DFT results

Formula  Case  Theory  Remark  Result
the reaction SiHI2* → SiI2* + H* on Si-terminated ZrSi2(021) (axes c < a < b)  -  r2SCAN+rVV10//rev-vdW-DF2  not checked against measurements  reaction energy relative to isolated adsorbed species, without coadsorbate interactions -0.45 eV
splitting of chemisorbed AlH₃Cl into adsorbed AlH₂Cl and a hydrogen adatom on Al-terminated Al₃Ti(110)  -  rev-vdW-DF2  this method puts whole depositions too far uphill  reaction energy relative to isolated adsorbed species, without coadsorbate interactions -0.09 eV
the reaction RhCl* + H* → Rh* + HCl* on Si-terminated MnP-type RhSi(011) (axes b < a < c)  -  rev-vdW-DF2  this method puts whole depositions too far uphill  reaction energy relative to isolated adsorbed species, without coadsorbate interactions 1.36 eV
amorphous WO₃, OH coverage 4.1 nm⁻² (native WOx model)  reaction O-H* + Ru(EtCp)2 → O-Ru(EtCp)* + EtCpH (Ru(EtCp)2 = bis(ethylcyclopentadienyl)ruthenium) at a full inhibitor layer of acetic acid (bound by AcOH + OH* → C2H3O2* + H2O; 3.4 per nm²), less one molecule per cell,, lateral cell area: 1.46 nm²  rev-vdW-DF2//r2SCAN+rVV10  not checked against measurements; one patch of a glass that a learned potential made; the separated products may be too high  E(separated products) − E(separated reactants) 1.13 eV
dissociation of adsorbed CH₂CNH into adsorbed CH₂CN and H on Cu(111)  -  optB88-vdW//rev-vdW-DF2  not checked against measurements  reaction energy relative to isolated adsorbed species, without coadsorbate interactions -0.10 eV
reaction Ir(EtCp)* + H* → Ir* + EtCpH* on Si-terminated IrSi(011) (axes b < a < c)  EtCpH: 1-ethylcyclopentadiene  r2SCAN+rVV10//rev-vdW-DF2  this method puts whole depositions too far uphill  reaction energy relative to isolated adsorbed species, without coadsorbate interactions 1.41 eV
reaction IrCp(CO)* → Ir(Cp)* + CO* on Ir(111)  -  RPBE//rev-vdW-DF2  this method puts whole depositions too far uphill  reaction energy relative to isolated adsorbed species, without coadsorbate interactions -0.55 eV
the reaction cyclo[CCCH2CH2CHCHCH2CH]* + O* → cyclo[CCCH2CHCHCHCH2CH]* + OH* on Rh(211)  -  rev-vdW-DF2  not checked against measurements  reaction energy relative to isolated adsorbed species, without coadsorbate interactions -0.20 eV
methylated a-SiO₂ slab modeling SiOCH, bearing 2.8 Si-CH₃ groups and 1.4 OH groups per nm²  reaction PhSH → SPh* + H* (by S-H scission, opening one of the surface's Si-O bonds; PhSH = benzenethiol), lateral cell area: 1.45 nm²  rev-vdW-DF2//r2SCAN+rVV10  not checked against measurements; one patch of a glass that a learned potential made; the slab may have a lower form  adsorbed-product state energy with respect to the isolated reactants -1.11 eV
bare (0001) face of ruthenium  reaction Ru(tmm)(CO)3 → Ru(tmm)(CO)2* + CO* (Ru(tmm)(CO)3 = tricarbonyl(trimethylenemethane)ruthenium), lateral cell area: 1.01 nm²  RPBE//r2SCAN+rVV10  not checked against measurements  E(adsorbed products) − E(separated reactants), with the surface annealed -1.41 eV
H-terminated Si₀.₅Ge₀.₅(100)-(2×1) (one H per dimer atom)  reaction SiH3Me → SiH2Me* + H* (opening one of the surface's Si-Ge bonds; SiH3Me = methylsilane), lateral cell area: 1.22 nm²  optB88-vdW//r2SCAN+rVV10  not checked against measurements; one random arrangement of the alloy  adsorbed-product state energy with respect to the isolated reactants -0.38 eV
decomposition of chemisorbed or physisorbed CH₂NH to surface-bound CHNH and H on Al/Ni-terminated NiAl(110)  -  r2SCAN+rVV10//rev-vdW-DF2  not checked against measurements  reaction energy relative to isolated adsorbed species, without coadsorbate interactions -0.24 eV
elementary step Ta(NH)I₄(ad) → TaI₄(ad) + NH(ad) on ε-TaN(10-11) terminated by N atoms  -  r2SCAN+rVV10//rev-vdW-DF2  this method puts whole depositions too far uphill  reaction energy relative to isolated adsorbed species, without coadsorbate interactions -0.16 eV
cleavage of a bond to Cl in SiCl₂N(C(CH₃)(NCH₃))(CH₃)* forming SiClN(C(CH₃)(NCH₃))(CH₃)* and Cl* on CoSi(100) terminated by a mixed Co/Si layer  -  optB88-vdW//rev-vdW-DF2  not checked against measurements  reaction energy relative to isolated adsorbed species, without coadsorbate interactions 0.57 eV
bare (110) face of molybdenum  reaction MoO2Cl2 → MoO2Cl* + Cl* at a full inhibitor layer of thiophene (bound by thiophene → C4H4S*; 2.6 per nm²), less one molecule per cell,, lateral cell area: 1.54 nm²  rev-vdW-DF2//r2SCAN+rVV10  not checked against measurements  adsorbed-product state energy with respect to the isolated reactants -4.44 eV
reaction cyclo[CH2CH2CH2CH2CH]* → cyclo[CH2CH2CH2CHCH]* + H* on Si-terminated HfSi(210) (axes b < c < a)  -  optB88-vdW//rev-vdW-DF2  not checked against measurements  reaction energy relative to isolated adsorbed species, without coadsorbate interactions -0.03 eV